Simulation summary

PBE0-D3(BJ)//ωB97X-D3(BJ) run on gas-phase adduct of Rh(CH2CHCH2)(CO) with SiHCl3 preceding oxidative addition to form RhH(CH2CHCH2)(SiCl3)(CO), total electron spin 0 (remark: not checked against measurements) finished: H − H(separated reactants) at 298 K = -106.9 kJ/mol
r²SCAN-D4//ωB97X-D3(BJ) run on pre-reactive complex of the abstraction Ga(CH3)3 + NH2 → Ga(CH2)(CH3)2 + NH3 in the gas phase, doublet spin state (remark: not checked against measurements) finished: H − H(separated reactants) at 298 K = -99.7 kJ/mol
ωB97M-V//ωB97X-D3(BJ) run on reaction intermediate (YCl3 + SiF2 → Y(SiClF2)Cl2, insertion, gas phase), singlet, not on the pathway, new bonds present alongside those to be cleaved (remark: not checked against measurements) finished: H − H(separated reactants) at 298 K = -115.6 kJ/mol
PW6B95-D3(BJ)//ωB97X-D3(BJ) run on the reactant complex of the gas-phase protolysis IrF6 + CH3SH → Ir(CH3S)F5 + HF, quartet (remark: not checked against measurements; strong spin-orbit coupling is left out) finished: H − H(separated reactants) at 298 K = -70.3 kJ/mol